Calculated properties

[PBEsol] Ba5SrTiO8 (barium strontium titanium oxide) (space group Immm) (remark: doubtful): hole effective mass (harmonic mean over directions) = 0.995 m0
[r2SCAN] Y4In2O9 (yttrium indium oxide) (space group Cm) (remark: doubtful): hole effective mass (harmonic mean over directions) = 2.150 m0
[r2SCAN] InLaSe3 (indium lanthanum selenide) (space group P21/m): hole effective mass (harmonic mean over directions) = 0.573 m0
[GLLB-SC] ScSb3Se4TeS (space group Pm): hole effective mass (harmonic mean over directions) = 0.277 m0
[PBEsol] Cs2SrZn2Se4 (cesium strontium zinc selenide) (space group C2/m) (remark: doubtful): hole effective mass (harmonic mean over directions) = 0.624 m0
[r2SCAN] ordered Hg0.25Zn0.75S0.25Te0.75 (space group Amm2): hole effective mass (harmonic mean over directions) = 0.172 m0
[OFR2] HfO2 (space group Pbcn) (remark: doubtful): hole effective mass (harmonic mean over directions) = 3.743 m0
[PBEsol] Hf2Pt2AlSb (space group I-42d) (remark: doubtful): hole effective mass (harmonic mean over directions) = 0.596 m0
[rev-vdW-DF2] ordered GeSe0.5Te0.5 (space group Pmc21): hole effective mass (harmonic mean over directions) = 0.291 m0, G_H = 14.40 GPa, VRH-averaged elastic modulus E = 36.57 GPa, ν (Hill average) = 0.270
[r2SCAN+rVV10] ZrSn2PtSe8 (zirconium tin platinum selenide) (space group C2): hole effective mass (harmonic mean over directions) = 0.442 m0
[PBEsol] Cs2SnBrCl3I2 (space group Fmm2) (remark: doubtful): hole effective mass (harmonic mean over directions) = 0.870 m0
[LDA] SrI2 (space group R-3m), sheet, 1 layer: hole effective mass (harmonic mean over directions) = 0.613 m0
[rev-vdW-DF2] Al4InGaSe6 (aluminum indium gallium selenide) (space group Cm): hole effective mass (harmonic mean over directions) = 0.323 m0, mixing enthalpy with respect to Cm In5GaSe6 and Cm Al5GaSe6 = -3.736 meV/atom
[PBEsol] Zn3NiO4 (zinc nickel oxide) (space group Cmmm) (remark: not the ground state; doubtful): hole effective mass (harmonic mean over directions) = 0.905 m0
[PBEsol] ordered Ba0.5Sr0.25Ca0.25Te (space group P2/m): hole effective mass (harmonic mean over directions) = 0.343 m0, mixing enthalpy with respect to R-3m BaSrTe2 and R-3m BaCaTe2 = 4.894 meV/atom
[SCAN] ordered CdSn0.5Ge0.5PAs (space group C2): hole effective mass (harmonic mean over directions) = 0.080 m0
[r2SCAN+rVV10] SrGe2IBr5 (space group Cm): hole effective mass (harmonic mean over directions) = 1.984 m0, mixing enthalpy with respect to C2/m SrGe2Br6 and C2/m SrGe2I6 = 0.163 meV/atom
[LDA] Ba2Sr2P2O (space group I4/mmm): hole effective mass (harmonic mean over directions) = 0.224 m0, G_H = 31.76 GPa, VRH-averaged elastic modulus E = 80.01 GPa, C11 = 119.1 GPa, C12 = 26.28 GPa
[BEEF-vdW] Si2OSe3 (space group C2/m): hole effective mass (harmonic mean over directions) = 1.940 m0
[MS1] ordered CaS0.8Se0.2 (space group C2/m): hole effective mass (harmonic mean over directions) = 0.589 m0
[MS1] ScIn2Ga2N5 (space group Cm) (remark: doubtful): hole effective mass (harmonic mean over directions) = 0.480 m0
[PBEsol] BeHgS2 (beryllium mercury sulfide) (space group Pmn21): hole effective mass (harmonic mean over directions) = 0.911 m0, G_H = 32.01 GPa, VRH-averaged elastic modulus E = 83.58 GPa, maximum phonon frequency at Γ (simulation cell) = 560.3 cm-1, ν (Hill average) = 0.306, polycrystalline P-wave velocity = 4.360 km/s
[PBEsol] BaSrPbV2O8 (space group R3m) (remark: doubtful): hole effective mass (harmonic mean over directions) = 2.259 m0
[MGGAC] CsAlTe2 (cesium aluminum telluride) (space group C2/c): hole effective mass (harmonic mean over directions) = 1.092 m0